DFT results

[r2SCAN+rVV10 with HSE06 band edges] hexagonal potassium antimonide (10-11) contacted by orthorhombic CaAg(111) (remark: this method failed a lab check: a barrier's change between two metals on one substrate): φBn = -0.210 eV, φBp = 1.08 eV